DFT results

clean W(110), one impact of a neutral 25 eV H atom, incident perpendicular to a 0 K slab, targeted 0.1 Å from the uppermost W atom, undeflected path passing 0.10 Å from a top W atom and 1.48 Å from one 2.1 Å below the top, depths positive below and negative above the uppermost host atom by r²SCAN molecular dynamics (remark: one trajectory, not a mean; leaves out the loss to the electrons, which may be larger) → instantaneous projectile kinetic energy (t = 0.1 fs) 25.41 eV, instantaneous projectile kinetic energy (t = 1 fs) 26.63 eV, instantaneous projectile kinetic energy (t = 1.9 fs) 27.11 eV, instantaneous projectile kinetic energy (t = 2.8 fs) 14.85 eV, instantaneous projectile kinetic energy (t = 3.4 fs) 0.47 eV, instantaneous projectile kinetic energy (t = 4.4 fs) 23.06 eV
amorphous Ga-Zn oxide (Ga:Zn = 1:5), Zn atom (bonded to 4 O; 3.20 Å from the defect) at an O vacancy holding two H (charge 0; as two H on metals; the missing O was bonded to 2 Ga and 1 Zn; nearest metals Ga at 1.7 Å, Zn at 1.9 Å, Ga at 2.9 Å, Zn at 3.4 Å and Zn at 3.6 Å) by LAK on r²SCAN geometries (remark: such values missed their lab check; a learned potential made the glass; includes a lasting rearrangement of the glass; the sign means little, as η is near 1) → C_Q(⁶⁷Zn) 17.2 MHz
cyclo[CCHCHCHCHCH] ligand loss from Ti(cyclo[CCHCHCHCHCH])(C6H6)* to give Ti(C6H6)* and cyclo[CCHCHCHCHCH]* on N/Ti-terminated TiN(100) by rev-vdW-DF2 (remark: this method missed its lab check) → forward barrier E_a,fwd, referenced to the adsorbed reactant 1.35 eV
gas-phase dissociation ZnMeI⁻ → ZnMe⁻ + I by ωB97M-V//ωB97X-D3(BJ) (remark: not checked against measurements) → energy of dissociation at 0 K 2.99 eV
NO on Se's site in free-standing monolayer 2H-MoSe2 by HSE06 (remark: the same atoms are lower as another defect; such values missed their lab check) → (1+/0) defect level above the top of the valence band 0.14 eV, (1+/0) defect level below the bottom of the conduction band 1.84 eV, vacuum-referenced (+1/0) charge transition level -5.58 eV, (0/1-) defect level above the top of the valence band 1.17 eV, (0/1-) defect level below the bottom of the conduction band 0.81 eV, vacuum-referenced (0/-1) charge transition level -4.56 eV
2H-WSe2 (P63/mmc) with As on 1% of the Se sites (3.2×10²⁰ cm⁻³), bulk layered crystal, periodic array of neutral dopants, at the undoped r2SCAN+rVV10 lattice, no spin-orbit coupling by LAK on r²SCAN+rVV10 geometries (remark: the same calculation in HSE06 missed its lab check) → hole optical mass from rigid-band filling of the pure host to the same carrier concentration 0.827 m0, bare plasma frequency ω_p of the pristine host under rigid-band p-type doping to the same carrier density 0.733 eV
gaseous CF2=CFCH=CH2⁺, doublet, cation of: 1,1,2-trifluoro-1,3-butadiene by ωB97X-D3(BJ) → Hirshfeld spin population of the CH2 fragment 0.35, Hirshfeld spin population of the CH fragment 0.02, lowest Hirshfeld spin population on one C atom that bears no H 0.17, highest Hirshfeld spin population on one C atom that bears no H 0.27, lowest Hirshfeld spin population (N_α − N_β) on one F atom 0.04, maximum Hirshfeld atomic spin population for F 0.07
zinc-blende SiGe (F-43m), vacancy of Ge, an ordered alloy, charge -3, spin 1/2, about C2v symmetry, nucleus: Ge with 4 Si at 2.40 to 2.47 Å, 2.47 Å from the atom with the most spin, mean of 4 alike by DD-PBE0 on HSE06 geometries (remark: a lower, rearranged state exists; the state is in doubt; the isotropic part lacks core polarization) → ⁷³Ge isotropic HF parameter a -3.20 MHz, ⁷³Ge axial hyperfine parameter b (defined by A∥ = a + 2b) -0.36 MHz